Simulation summary

Formula & Case & Theory & Remark & E$_{B}$(Zn 2p) − ⟨E$_{B}$(Zn 2p, defect-free film)⟩ [eV] \\
\hline
Ga-Zn-O in the amorphous phase (Ga:Zn at. ratio 1:5) & Zn atom (with a share of the trapped electrons; neighbours O at 1.99, 2.01 and 2.09 Å; nearest metal Ga at 2.40 Å; 1.73 Å from the defect) at an O vacancy (charge 0; the missing O was bonded to 1 Ga and 3 Zn; nearest metals Ga at 1.4 Å, Zn at 1.7 Å, Zn at 2.0 Å, Zn at 2.3 Å and Zn at 3.4 Å) & LAK ΔSCF on r2SCAN geometries & not checked against measurements; a learned potential made the glass & -0.01 \\
amorphous In-Zn oxide (In:Zn = 1:1) & Zn atom (neighbours O at 1.99, 2.01, 2.03 and 2.08 Å; nearest metal Zn at 2.96 Å; 2.26 Å from the defect) at interstitial H (charge +1; as a hydroxyl; nearest metals Zn at 2.3 Å, Zn at 2.3 Å, Zn at 2.6 Å, In at 2.6 Å and In at 2.8 Å) & r2SCAN ΔSCF & not checked against measurements; a learned potential made the glass; without the cell's charged background, about 0.2 eV higher per unit of positive charge & 0.47 \\
amorphous mixed oxide of indium, gallium and zinc in the atomic proportions 2:1:3 & Zn atom (neighbours O at 1.98, 1.99 and 2.00 Å; H at 1.61 Å; nearest metal Zn at 2.71 Å; 1.61 Å from the defect) at interstitial H (charge -1; as H on metal; nearest metals Zn at 1.6 Å, In at 1.9 Å, In at 3.1 Å, In at 3.3 Å and Zn at 3.5 Å) & r2SCAN ΔSCF & not checked against measurements; a learned potential made the glass; usually not the lowest form at this charge; without the cell's charged background, about 0.2 eV higher per unit of positive charge & 0.16 \\
amorphous mixed oxide of indium, gallium and zinc in the atomic proportions 1:4:1 & Zn atom (neighbours O at 1.99, 2.04, 2.04, 2.07 and 2.08 Å; nearest metal Ga at 2.94 Å), pristine, quenched model 5 & LAK ΔSCF on r2SCAN geometries & not checked against measurements; a learned potential made the glass & -0.64 \\